Crystal; System; Theory; Remark; Result
amorphous Si₃N₄ surface with 4.3 NH₂ nm⁻² and 4.3 NH nm⁻²; "reaction N-H* + MoCp2H2 → N-MoH(C5H5)2* + H2 (MoCp2H2 = bis(cyclopentadienyl)dihydridomolybdenum) at a full inhibitor layer of acetic acid (bound by AcOH + NH2* → C2H3O2* + NH3; 4.3 per nm²), at a gas pressure of 10 Pa, in a 1.16 nm² simulation cell"; transition-state theory on rev-vdW-DF2//r2SCAN+rVV10; "not checked against measurements; a spectator ligand has slipped on or left its metal; an unconfirmed saddle; its edge-sharing tetrahedra may be unusually reactive; one patch of a glass that a learned potential made; the slab has a lower form; with estimated vibrations"; "Arrhenius activation energy at 250 °C, relative to the adsorbed state 3.11 eV; base-10 logarithm of the unimolecular rate constant from the adsorbed state in s⁻¹ at 250 °C -18.4; log10 of the reverse rate constant in s⁻¹ at 250 °C 0.6; decadic logarithm of the reaction probability per incident molecule at 250 °C -29.3"
clean (110) facet of W; "reaction MoF6 → MoF5* + F* at a full inhibitor layer of aniline (bound by aniline → C6H6N* + ½ H2; 2.7 per nm²), at a gas pressure of 10 Pa, in a 1.48 nm² simulation cell"; transition-state theory on r2SCAN+rVV10; "not checked against measurements; from a constrained structure, not a true saddle; with estimated vibrations"; "Arrhenius activation energy at 400 °C, relative to the adsorbed state 0.47 eV; log10 of the forward prefactor in s⁻¹ at 400 °C, with the adsorbed state as the initial state 13.2; base-10 logarithm of the unimolecular rate constant from the adsorbed state in s⁻¹ at 400 °C 9.7; log10 of the reverse rate constant in s⁻¹ at 400 °C 9.4; log10 of the gross forward rate per site in s⁻¹ at 400 °C, not corrected for the reverse reaction 4.1"
bare Ru(0001); "reaction Ru(dmpd)2 → C14H21Ru* + H* (by C-H scission; Ru(dmpd)2 = bis(2,4-dimethylpentadienyl)ruthenium) at a full inhibitor layer of (dimethylamino)trimethylsilane (bound by SiMe3(NMe2) → SiC5H14N* + ½ H2; 1.9 per nm²), 1.57 nm² cell, gas at 10 Pa"; transition-state theory on r2SCAN+rVV10; "not checked against measurements; an unconfirmed saddle; the inhibitors move aside, over an unknown barrier; with estimated vibrations"; "Arrhenius activation energy at 250 °C, relative to the adsorbed state 0.87 eV; base-10 logarithm of the unimolecular rate constant from the adsorbed state in s⁻¹ at 250 °C 4.0"
bare Cu(111); "reaction Ru(tmm)(CO)3 → Ru(CO)3* + tmm* (Ru(tmm)(CO)3 = tricarbonyl(trimethylenemethane)ruthenium) at a full inhibitor layer of octylphosphonic acid (bound by OctPO3H2 → PC8H18O3* + ½ H2; 5.4 per nm²), less one molecule per cell,, 1.48 nm² cell, gas at 10 Pa"; transition-state theory on r2SCAN+rVV10; "not checked against measurements; a surface atom is drawn up, over an unknown barrier; from a constrained structure, not a true saddle; its electronic state is in doubt; the inhibitors move aside, over an unknown barrier; the reference layer relaxed to a lower form; with estimated vibrations"; "Arrhenius activation energy at 250 °C, relative to the adsorbed state 3.81 eV; log10 of the forward prefactor in s⁻¹ at 250 °C, with the adsorbed state as the initial state 13.3; base-10 logarithm of the unimolecular rate constant from the adsorbed state in s⁻¹ at 250 °C -23.4; decadic logarithm of the reaction probability per incident molecule at 250 °C -38.5"
hydroxylated monoclinic HfO2(-111), with 2.3 terminal OH and 2.3 bridging OH per nm²; reaction Ru(dmbd)(CO)3 → Ru(dmbd)(CO)2* + CO (Ru(dmbd)(CO)3 = tricarbonyl(2,3-dimethylbutadiene)ruthenium), 1.31 nm² cell, gas at 10 Pa; transition-state theory on optB88-vdW//r2SCAN+rVV10; "r2SCAN+rVV10 missed its lab check on sticking probabilities; with estimated vibrations"; "Arrhenius activation energy at 250 °C, relative to the adsorbed state 1.42 eV; base-10 logarithm of the unimolecular rate constant from the adsorbed state in s⁻¹ at 250 °C -0.1; log10 of the reverse rate constant in s⁻¹ at 250 °C 5.0; decadic logarithm of the reaction probability per incident molecule at 250 °C -9.6"
amorphous SiO2 with 4.1 OH per nm²; "reaction C10H23Si* + H2 → C10H24Si + H* at a full inhibitor layer of (dimethylamino)dimethyl(octyl)silane (bound by SiMe2(nOct)(NMe2) + H* → SiC10H23* + C2H7N; 2.8 per nm²), 1.45 nm² cell, gas at 10 Pa"; transition-state theory on rev-vdW-DF2//r2SCAN+rVV10; "r2SCAN+rVV10 missed its lab check on layers' densities and losses; crowded by its periodic images; one patch of a glass that a learned potential made; the reference surface relaxed to a lower form; the slab has a lower form"; "Arrhenius activation energy at 250 °C, relative to the adsorbed state 2.31 eV; base-10 logarithm of the unimolecular rate constant from the adsorbed state in s⁻¹ at 250 °C -11.3; log10 of the reverse rate constant in s⁻¹ at 250 °C -1.6; decadic logarithm of the reaction probability per incident molecule at 250 °C -25.7"
product state of O-H* + Mo(cht)(CO)₃ → O-Mo(CO)₃(cht·H)* on amorphous TiO₂ with 4.1 OH per nm²; reaction Mo(CO)3(cht·H)* + H2 → MoH(CO)3(cht·H)* + H* (with that H on an atom that held the fragment), at a gas pressure of 10 Pa, in a 1.46 nm² simulation cell; transition-state theory on rev-vdW-DF2//r2SCAN+rVV10; "not checked against measurements; a higher saddle may lie on the way; one patch of a glass that a learned potential made; with estimated vibrations"; "Arrhenius activation energy at 250 °C, relative to the adsorbed state 1.00 eV; base-10 logarithm of the unimolecular rate constant from the adsorbed state in s⁻¹ at 250 °C 7.6; log10 of the reverse rate constant in s⁻¹ at 250 °C 6.7; log10 of the gross forward rate per site in s⁻¹ at 250 °C, not corrected for the reverse reaction -1.5"
clean TiN(100) surface; "reaction MoOCl4 → MoOCl3* + Cl* at a full inhibitor layer of 3-hexyne (bound by hexyne → C6H9* + ½ H2; 2.8 per nm²), less one molecule per cell,, at a gas pressure of 10 Pa, in a 1.78 nm² simulation cell"; transition-state theory on rev-vdW-DF2//r2SCAN+rVV10; "not checked against measurements; its electronic state is in doubt; with estimated vibrations"; "Arrhenius activation energy at 400 °C, relative to the adsorbed state 0.62 eV; base-10 logarithm of the unimolecular rate constant from the adsorbed state in s⁻¹ at 400 °C 8.6; log10 of the reverse rate constant in s⁻¹ at 400 °C 11.3; log10 of the gross forward rate per site in s⁻¹ at 400 °C, not corrected for the reverse reaction 4.1"
amorphous InGaZnO4 with 6.9 OH per nm²; "reaction HfCl4 → HfCl3* + Cl* at a full inhibitor layer of (dimethylamino)trimethylsilane (bound by SiMe3(NMe2) + H* → SiC3H9* + C2H7N; 3.4 per nm²), less one molecule per cell,, 1.16 nm² cell, gas at 10 Pa"; transition-state theory on rev-vdW-DF2//r2SCAN+rVV10; "not checked against measurements; from a constrained structure, not a true saddle; one patch of a glass that a learned potential made; the slab has a lower form; the top may be a constrained point on the way into the layer; with estimated vibrations"; "Arrhenius activation energy at 250 °C, relative to the adsorbed state 0.15 eV; log10 of the reverse rate constant in s⁻¹ at 250 °C 0.3; log10 of the gross forward rate per site in s⁻¹ at 250 °C, not corrected for the reverse reaction 0.2"
amorphous Al₂O₃ surface with an OH density of 7.2 nm⁻²; "reaction [C8H19O3P]* + Mo(CO)6 → [C8H19O3P]Mo(CO)5* + CO at a full inhibitor layer of octylphosphonic acid (bound by OctPO3H2 → OctPO3H2*; 4.5 per nm²), at a gas pressure of 10 Pa, in a 1.11 nm² simulation cell"; transition-state theory on ωB97M-V//r2SCAN+rVV10; "not checked against measurements; from a constrained structure, not a true saddle; one patch of a glass that a learned potential made; the reference layer relaxed to a lower form; the slab has a lower form; with estimated vibrations"; "Arrhenius activation energy at 250 °C, relative to the adsorbed state 4.93 eV; base-10 logarithm of the unimolecular rate constant from the adsorbed state in s⁻¹ at 250 °C -35.3; decadic logarithm of the reaction probability per incident molecule at 250 °C -47.3"
Si₀.₅Ge₀.₅(100) terminated with OH on the Si atom and H on the Ge atom of every dimer, on alternate sides of the row; reaction O-H* + HfCl4 → O-HfCl3* + HCl, at a gas pressure of 10 Pa, in a 1.22 nm² simulation cell; transition-state theory on rev-vdW-DF2//r2SCAN+rVV10; "this method missed its lab check on sticking probabilities; one random arrangement of the alloy"; "Arrhenius activation energy at 250 °C, relative to the adsorbed state 0.53 eV; base-10 logarithm of the unimolecular rate constant from the adsorbed state in s⁻¹ at 250 °C 7.7; log10 of the reverse rate constant in s⁻¹ at 250 °C 9.2; decadic logarithm of the reaction probability per incident molecule at 250 °C -0.5"
clean distorted cubic-phase TaN(100); reaction SiMe2(NMe2)2 → SiMe2(NMe2)* + NMe2* (SiMe2(NMe2)2 = bis(dimethylamino)dimethylsilane), at a gas pressure of 10 Pa, in a 1.54 nm² simulation cell; transition-state theory on rev-vdW-DF2//r2SCAN+rVV10; "this method missed its lab check on sticking probabilities; a structure isn't fully relaxed; its electronic state is in doubt; the ideal slab's distortion is peculiar to this cell"; "Arrhenius activation energy at 250 °C, relative to the adsorbed state 0.07 eV; base-10 logarithm of the unimolecular rate constant from the adsorbed state in s⁻¹ at 250 °C 12.6; log10 of the reverse rate constant in s⁻¹ at 250 °C 11.6; log10 of the gross forward rate per site in s⁻¹ at 250 °C, not corrected for the reverse reaction 4.3"
bare Rh(111); "reaction Ru(tmm)(CO)3 → C7H5O3Ru* + H* (by C-H scission; Ru(tmm)(CO)3 = tricarbonyl(trimethylenemethane)ruthenium) at a full inhibitor layer of aniline (bound by aniline → C6H6N* + ½ H2; 3.0 per nm²), less one molecule per cell,, 0.99 nm² cell, gas at 10 Pa"; transition-state theory on optB88-vdW//r2SCAN+rVV10; "not checked against measurements; its electronic state is in doubt; r2SCAN+rVV10's magnetism here may be an artefact; with estimated vibrations"; "Arrhenius activation energy at 250 °C, relative to the adsorbed state 0.67 eV; base-10 logarithm of the unimolecular rate constant from the adsorbed state in s⁻¹ at 250 °C 4.9; log10 of the reverse rate constant in s⁻¹ at 250 °C 7.2; decadic logarithm of the reaction probability per incident molecule at 250 °C -5.5"